PBEsol predicts that Na2Mg5Sn3 (I4/mmm) (+2.25% biaxial strain in the (001) plane) has an out-of-plane strain ε$_{⊥}$ for the (001) orientation of -2.869 %.
r2SCAN gives BaYCu2O5 (P4/mmm) (-2.25% biaxial strain in the (001) plane) an out-of-plane strain ε$_{⊥}$ for the (001) orientation of 2.284 %.
PBE predicts that Li2SrTa2O7 (I4/mmm) (-1.2% biaxial strain in the (001) plane) has an out-of-plane strain ε$_{⊥}$ for the (001) orientation of 1.475 %.
PBEsol predicts that tetragonal CeLaCo$_{2}$Si$_{2}$ (#99) (+0.5% equibiaxial strain in (001)) has an out-of-plane strain ε$_{⊥}$ for the (001) orientation of -0.581 %.
PBEsol gives rutile SnO$_{2}$ (#136) (-1% equibiaxial strain in (001)) an out-of-plane strain ε$_{⊥}$ for the (001) orientation of 0.741 %.
PBE gives tetragonal NaSmS$_{2}$ (#123) (-1.6% equibiaxial strain in (001)) an out-of-plane strain ε$_{⊥}$ for the (001) orientation of 0.384 %.
PBE predicts that tetragonal WMoO$_{6}$ (#99) (+1.2% equibiaxial strain in (001)) has an out-of-plane strain ε$_{⊥}$ for the (001) orientation of -1.348 %.
PBE gives tetragonal ZrHfO$_{4}$ (#115) (-1% equibiaxial strain in (001)) an out-of-plane strain ε$_{⊥}$ for the (001) orientation of 0.449 %.